Computed values

Formula	Space group	Case	Functional	Remark	Result
β-Si₃N₄(101̄0) surface, modified from bare by replacing 2 N with 3 O (0.8 nm⁻²)	-	recoil ejection of SiO from the surface, outward normal recoil on the SiO moiety as a whole, bridging ligands shared with neighbours included, surface coordination 3 Si-N/1 O-Si, Si 1.21 Å down from the highest atom, 1.32 nm² surface cell, 0 K	r2SCAN	-	mean silicon-nitrogen bond length to the surface before the kick 1.73 Å; O–Si bond length to the surface before the recoil 1.72 Å; Si-O bond length within the group before the kick 1.72 Å; group Bader charge q_Bader before recoil 1.49 e; initial Bader charge of the Si recoil atom 3.06 e; mean partial charge from Bader analysis on the nitrogen attached to it before momentum transfer -2.28 e
an N vacancy with added 2 H near the interface of SiO2 on the polar faces of Al0.25Ga0.75N	-	1.3 Å into the Al0.25Ga0.75N from interface 1, the metal face, (0001), of Al0.25Ga0.75N against SiO2	HSE06	one site in one model; the passivant doesn't stay bonded at the defect; the defect moves or rebonds away from this site	net spin moment, q = +1 0.00 μ_B
O at the Σ17 (530)[001] symmetric tilt grain boundary in bcc W	-	interstitial, 1.14 solute atoms per nm²	r²SCAN + Landauer transport	this method missed its lab check on pure metals' clean boundaries; the solute changed the boundary's structure; may not be converged	ΔRA relative to the clean boundary -0.080 fΩ m²; ASR (area-specific resistance) 1.46 fΩ m²; mean electron reflectivity 55.1 %; area-normalised Landauer conductance, G/A 0.3769 ×10¹⁵ S/m²
aqueous oxidation of the Ge-Ge bond of Ge(OGeH3)2(GeH3)-GeH3 (a cluster model of germanium under its native oxide) by peracetic acid	-	3 additional explicit water molecules, 1 M etchant, stepwise oxidation	PBE0-D3(BJ)/SMD//B3LYP-D4	this method missed its lab check; the change with temperature is unreliable; ωB97M-V's barriers for Ge and SiGe are far above those from measured etch rates	log10(k_Eyring/s⁻¹) per bond at 80 °C with 1 mol/L etchant -1.6
amorphous In-Ga-Zn oxide (In:Ga:Zn = 2:3:1)	-	metal with a share of the trapped electrons at interstitial H (charge -1; with two electrons trapped on metals)	HSE06 ΔSCF on r²SCAN geometries	not checked against measurements; a learned potential made the glass; some sites may ionize in a larger cell; some sites aren't minima in HSE06; some sites include a lasting rearrangement of the glass; most sites are probably less stable than at charge +1	1σ width of the In 3d core-level shift (CLS) distribution for the 33 sites where that species is In 0.37 eV
Al(CH3)2 adsorbed on Al-terminated RuAl(100) precovered with 2.5 Me-amd per nm²	-	1.61 nm² cell, Me-amd: N,N'-dimethylacetamidinate	optB88-vdW//rev-vdW-DF2	the same calculation in rev-vdW-DF2 missed its lab check on clean surfaces; the clean surface's cell may differ in width	change in adsorption energy relative to the clean surface (positive = weaker binding) 0.17 eV
zinc-blende ZnS	F-43m	vacancy of Zn, net spin 1 μB at charge -1 and 0 μB at charge -2	HISS	one charge is never the lowest (negative U); from an extrapolated curve; such barriers missed their lab check, and real ones can be far lower	classical hole-capture energy barrier from the crossing of the configuration-coordinate curves, initial charge -2 0.43 eV
N dangling bond (backed by two Si) with added Cl near the interface of nitrided SiO2 on Si(001)	-	depth in a-SiO₂ = 2.0 Å, relative to interface 2	r2SCAN	one site in one model; the site was built around H, so may be tight; a lower structure may be missing; not checked against measurements	passivation energy relative to Cl₂ molecules (negative if exothermic) with the Fermi level at Si midgap 0.71 eV; energy of the passivation reaction consuming HCl and liberating 1/2 H₂, for a Fermi level in the middle of the Si gap (negative values exothermic) 1.68 eV
amorphous InGaZnO_x (In/Ga/Zn molar ratio 5/1/6)	-	O atom (neighbours In at 2.03 Å (which has 5 O), In at 2.05 Å (5 O), In at 2.24 Å (6 O)), defect-free, melt-quenched sample 6, broadened by 1 eV, energy scale aligned to the experimental peak of ZnO	r²SCAN with a full core hole	such values missed their lab check; a learned potential made the glass	oxygen K-edge photoabsorption onset (defined by σ reaching 0.25 Mb) 531.08 eV; centroid energy of the O K-edge absorption spectrum between 528 and 548 eV 537.99 eV; E_peak (O K-edge XAS, peak 1 of 3) 532.6 eV; energy of the 2nd of 3 maxima in the oxygen K-edge X-ray absorption spectrum 537.4 eV; energy of the 3rd of 3 peaks in the O K-edge XAS spectrum 543.2 eV
A-type La₂O₃	-	Co_La, each chemical potential set to the energy per atom of the pure element	HSE06	a hybrid suits this metal reservoir poorly; not checked against measurements	defect formation energy at the valence band maximum (q = -1) 8.33 eV; defect formation energy at the valence band maximum (q = -2) 12.50 eV; defect formation energy at the valence band maximum (q = -3) 17.36 eV
sapphire (Al₂O₃)	-	Y_Al–Oᵢ pair, charge +2, spin 1, about C1 symmetry, nucleus: Al with 6 O at 1.80 to 2.04 Å, 3.19 Å from the atom with the most spin	PBEsol on HSE06 geometries	-	aluminum-27 nuclear quadrupole coupling eQV_zz/h -5.64 MHz; spin density integrated over the atom's Voronoi cell 0.014 electrons
clean Co(0001)	-	surface Co atom (bonded to 9 Co, and to 2 C of the adsorbate; 0.3 Å above the adsorbate-free surface's top heavy atom) beside the adsorbed product of the step W(CO)5* → W(CO)4* + CO* (earlier: W(CO)6 dissociates at its bond to CO), adsorption density 1.19 nm⁻²	r²SCAN ΔSCF on r²SCAN+rVV10 geometries	its lab check passed, but had no case like this; its calibration, in a metal, may not carry over; the product may have lower forms; about the mean of a spin-split line	binding energy of the Co 2p3/2 photoemission line (zero at the Fermi level, calibrated using one measured line) 778.65 eV
reaction of the F⁻ ion with SiH(SiH₃)F-H (a cluster model of Si) in water that breaks the Si-H bond	-	plus 3 explicit H2O, etchant conc. 1 M, proceeding associatively	DLPNO-CCSD(T)/CBS//B3LYP-D4 plus ωB97M-V/SMD solvation	this method missed its lab check; no saddle was found, so a constrained structure stands in for it	relative Gibbs energy of TS1 (Si-F formation, 25 °C, separated reactants taken as zero) 33.0 kJ mol⁻¹
ZrN	Fm-3m	under a constant hydrostatic tension of 2 GPa, in tension along [111], other stresses relaxed, stress and strain counted from the hydrostatic state	RPBE	not checked against measurements; in r2SCAN an instability sets in before the peak	ideal tensile strength σ_ideal at the first Cauchy stress maximum 79.4 GPa; engineering tensile strain at peak stress 42.5 %
hydroxylated m-ZrO₂(1̄11) at a bridging OH coverage of 4.5 nm⁻²	-	surface Zr atom (bonded to 6 O, and to N of the adsorbate; 1.3 Å below the adsorbate-free surface's top heavy atom) beside the adsorbed product of the step O-H* + O-Hf(NEtMe)3* → (O)2Hf(NEtMe)2* + HNEtMe (earlier: Hf(NEtMe)4 binds at O-H and loses NEtMe as HNEtMe), adsorption density 0.75 nm⁻²	r²SCAN+rVV10	the product may have lower forms	shortest Zr–O bond length 2.10 Å; longest Zr–O bond 2.22 Å; r(Zr_surf–N_ads) 2.42 Å
hafnon (HfSiO₄)	-	F_O–Ti_Hf pair, charge -1, spin 1, about Cs symmetry, nucleus: Hf with 8 O at 2.10 to 2.31 Å, 3.55 Å from the atom with the most spin	HSE06	hardly checked against measurements for such a metal; the isotropic part lacks core polarization	A_iso(¹⁷⁷Hf) 6.25 MHz; ¹⁷⁷Hf dipolar HFC A_dip (A∥ = A_iso + 2A_dip) -0.16 MHz
Si0.5Ge0.5(100)-(2×1), with one Cl on each dimer atom	-	surface Ge atom (bonded to 2 Si and Ge, and to Si of the adsorbate; 1.9 Å below the adsorbate-free surface's top heavy atom) beside reacted Si2H6 (split into ClH3Si (with Cl from the slab, with no bond to the surface) and SiH3 (on Ge)), coverage 0.82 per nm²	r²SCAN ΔSCF on r²SCAN+rVV10 geometries	its lab check passed, but had no case like this; one random arrangement of the alloy; a 3p hole stands in for the 3d one; other products may be lower	E_B(Ge 3d5/2) (adsorbate-free surface E_vac = 0, calibrated to one experimental line) 34.86 eV; Ge 3d5/2 BE shift from the substrate signal -0.12 eV; Ge 3d5/2 initial-state shift vs. the substrate line -0.21 eV; final-state term of ΔE_B(Ge 3d5/2) relative to the substrate peak 0.09 eV
an In vacancy near the interface of Al2O3 on cation-terminated In0.5Ga0.5As(001)	-	9.3 Å into the In0.5Ga0.5As from interface 2, the lower cation-terminated (001) face of In0.5Ga0.5As against Al2O3, at a site bonded to 4 As	HSE06	one site in one model; the defect moves or rebonds away from this site	net spin moment, q = +2 1 μ_B; smallest As-As interatomic distance across the vacant site (charge state +2) 2.49 Å; Hirshfeld spin on the main spin-bearing atom, In, q = +2 0.39 μ_B
scission of surface-bound Hf(HBr)NBr₃ into surface-bound HfNBr₃ and HBr on the Hf/N termination of HfN(100)	-	-	harmonic transition-state theory on RPBE//rev-vdW-DF2	freeing the products takes more than this barrier; only an estimate, as no saddle converged; a reactant or product has no intact minimum	log10 k_fwd (s⁻¹) at 200 °C 10.5; log10 k_fwd (s⁻¹) at 300 °C 10.7; log10 k_fwd (s⁻¹) at 400 °C 10.9
substitutional Ga on the As site near the interface of HfO₂ on GaAs(110)	-	5.2 Å deep in GaAs, measured from interface 1 (upper (110) face of GaAs against HfO₂), 4 Ga neighbours	HSE06	one site in one model; its depth differs with its charge; this method missed its lab check	disproportionation energy U_eff for 2 D^q → D^(q+1) + D^(q−1), q = +1 0.15 eV
H₃PO₄-facilitated reaction of water with Si(SiH₃)₃-SiH₃ (a silicon cluster model) that breaks the Si–Si bond in aqueous solution	-	plus 3 explicit H2O, etchant conc. 1 M, proceeding associatively	B3LYP-D4/C-PCM	this method missed its lab check	free-energy increase ΔG at 25 °C between the two states identified by ωB97M-V as setting the barrier 191.1 kJ mol⁻¹
α-cristobalite SiO2(101) with 4.9 single silanols per nm²	-	band of the bend of OH bonded to Si (mixed with the Si-O stretch of OH bonded to Si; motion of the slab's own bonds; the higher in wavenumber of 2 such; 2 modes per cell) at the reacting site after the step O-SiMe3* + MoO2Cl2 → O-MoO2Cl* + SiMe3Cl (earlier: SiMe3(NMe2) binds at O-H and loses NMe2 as HNMe2), 1.6 nm² cell	PBEsol	not checked against measurements; the product may have lower forms; rough, from few k-points	IR band intensity per simulation cell (sum over both field directions parallel to the surface) 150 km/mol
MgO	-	B_Mg–Ga_Mg pair, charge +1, spin 1/2, about Cs symmetry, nucleus: O with 5 Mg at 1.97 to 2.05 Å, 2.76 Å from the atom with the most spin	HSE06	this charge is never the stable one	isotropic part of the ¹⁷O hyperfine tensor -41.2 MHz; uniaxial hyperfine constant b of the oxygen-17 nucleus (A∥ = a + 2b) -4.55 MHz; ¹⁷O NQCC 1.58 MHz; EFG asymmetry parameter η 0.16; spin density integrated over the atom's Voronoi cell 0.041 electrons; l = 0 projected spin population in the atom's PAW sphere 0.005 electrons
amorphous InGaZnO4 (cooled at 270 K/ps)	-	In atom (with a share of the trapped electrons; neighbours O at 2.14, 2.24, 2.25 and 2.29 Å; nearest metal Ga at 2.77 Å; 2.11 Å from the defect) at an O vacancy holding one H (charge -1; as H on metal; the missing O was bonded to 1 In, 1 Ga and 2 Zn; nearest metals Ga at 1.7 Å, Zn at 1.9 Å, In at 2.1 Å, Zn at 2.2 Å and Zn at 3.4 Å)	r2SCAN	a learned potential made the glass; metals trap two of the electrons, and in HSE06 such forms are almost never as stable as charge +1	excess s-electron population in the atomic sphere over that of the same atom in the absence of the defect 0.11